According to DFT-r2SCAN, an O atom (bonded to 3 In at 2.12 to 2.15 Å) in amorphous In2O3 (defect-free, quenched sample 2) (remark: such values missed their lab check; a learned potential made the glass) has a quadrupole coupling C_Q of ¹⁷O of 4.60 MHz and a field-gradient asymmetry η of 0.45.
According to LAK on r2SCAN geometries, an O atom (bonded to 3 Ga; 2.71 Å from the defect) at interstitial H (charge -1; as a hydroxyl; nearest metals Ga at 2.4 Å, Ga at 2.4 Å, Ga at 2.8 Å, Ga at 3.2 Å and Ga at 3.4 Å) in a-Ga2O3 (remark: such values missed their lab check; a learned potential made the glass; metals trap two of the electrons, and in HSE06 such forms are almost never as stable as charge +1; includes a lasting rearrangement of the glass) has a quadrupole coupling C_Q of ¹⁷O of 5.12 MHz.
According to DFT-r2SCAN, an O atom (bonded to 3 In and 1 Zn at 2.13 to 2.18 Å) in amorphous InGaZnO4 (defect-free, quenched sample 1) (remark: such values missed their lab check; a learned potential made the glass) has a quadrupole coupling C_Q of ¹⁷O of 2.53 MHz and a field-gradient asymmetry η of 0.69.
At the LAK on r2SCAN geometries level, an O atom (bonded to 3 Ga at 1.83 to 1.97 Å) in a-GaZnO (Ga:Zn = 5:1) (quenched structure 2, no defects) (remark: such values missed their lab check; a learned potential made the glass) shows a quadrupole coupling C_Q of ¹⁷O of 4.65 MHz.
According to HSE06 on r2SCAN geometries, an O atom (bonded to 3 In and 1 Zn; 3.95 Å from the defect) at an O vacancy (charge 0; the missing O was bonded to 4 In; nearest metals In at 2.2 Å, In at 2.2 Å, In at 2.4 Å, In at 2.4 Å and In at 3.1 Å) in amorphous In-Ga-Zn oxide (In:Ga:Zn = 4:2:3) (remark: such values missed their lab check; a learned potential made the glass) has a quadrupole coupling C_Q of ¹⁷O of 3.24 MHz.
At the HSE06 on r2SCAN geometries level, an O atom (bonded to 4 In; to 3 In without the defect; 3.98 Å from the defect) at an O vacancy holding one H (charge -1; as H on metal; the missing O was bonded to 3 In and 1 Zn; nearest metals In at 1.7 Å, In at 2.0 Å, In at 2.3 Å, In at 3.5 Å and In at 3.9 Å) in non-crystalline In–Ga–Zn oxide with [In]:[Ga]:[Zn] = 10:1:1 (remark: such values missed their lab check; a learned potential made the glass; it may ionize in a larger cell; metals trap two of the electrons, and in HSE06 such forms are almost never as stable as charge +1) shows a quadrupole coupling C_Q of ¹⁷O of 2.47 MHz.
At the LAK on r2SCAN geometries level, an O atom (bonded to 3 In; 2.63 Å from the defect) at interstitial H (charge -1; as H on metal; nearest metals Zn at 1.6 Å, In at 2.1 Å, In at 3.1 Å, In at 3.6 Å and Zn at 3.6 Å) in a-InZnO (In:Zn = 2:1) (remark: such values missed their lab check; a learned potential made the glass; usually not the lowest form at this charge) shows a quadrupole coupling C_Q of ¹⁷O of 3.91 MHz.
According to DFT-r2SCAN, an O atom (bonded to 3 In and 1 Ga; 2.49 Å from the defect) at an O vacancy (charge +2; the missing O was bonded to 3 In; nearest metals In at 2.2 Å, In at 2.2 Å, In at 2.7 Å, In at 3.4 Å and In at 3.6 Å) in non-crystalline In–Ga–Zn oxide with [In]:[Ga]:[Zn] = 3:1:1 (remark: such values missed their lab check; a learned potential made the glass; includes a lasting rearrangement of the glass) has a quadrupole coupling C_Q of ¹⁷O of -1.64 MHz and a field-gradient asymmetry η of 0.41.